First-principles data

crystal  symmetry  system  theory  result
Ca2Ti7O16  R-3, no. 148  temperature: 300 K  DFT-r2SCAN  cubic anharmonicity of the forces at classical thermal amplitudes as a percentage of the harmonic term 12; percentage share of four-phonon interactions in the scattering of heat-conducting phonons 11; tunnelling contribution as a percentage of thermal conductivity 39
CuFeS2  I-42d, no. 122  temperature: 300 K  DFT-r2SCAN  50% thermal conductivity accumulation frequency at 100 nm grain size 54 cm-1; 90% thermal conductivity accumulation frequency at 100 nm grain size 120 cm-1
Ag2HgSnSe3S  Cm  -  r2SCAN+rVV10  calculated Eg^dir 0.12 eV; calculated electronic band gap Eg with SOC included 0.09 eV
orthorhombic BiTaO4  -  CB electrons  HSE06 with spin–orbit coupling  (S²σ/τ)_max at T = 300 K 8.5 ×10¹⁰ W/(m K² s); (S²σ/τ)_max at T = 600 K 18 ×10¹⁰ W/(m K² s); (S²σ/τ)_max at T = 900 K 22 ×10¹⁰ W/(m K² s)